beta-Si3N4 [P63/m], Pd on Si's site, charge -1, spin 3/2, about Cs symmetry, nucleus: Pd with 4 N at 1.95 to 2.03 Å, part of the defect and with the most spin
functional: HSE06 hybrid DFT
remark: transition-metal guests' couplings missed their lab check; the ground state is unsure; the orbital term is left out, and may be large
¹⁰⁵Pd axial hyperfine constant b (with A∥ = a + 2b): -6.46 MHz

AlN, palladium-on-aluminum substitution, charge 0, spin 3/2, about C3v symmetry, nucleus: Pd with 4 N at 2.08 to 2.10 Å, part of the defect and with the most spin
functional: r²SCAN on HSE06 geometries
remark: transition-metal guests' couplings missed their lab check; the orbital term is left out, and may be large
¹⁰⁵Pd axial hyperfine constant b (with A∥ = a + 2b): 1.38 MHz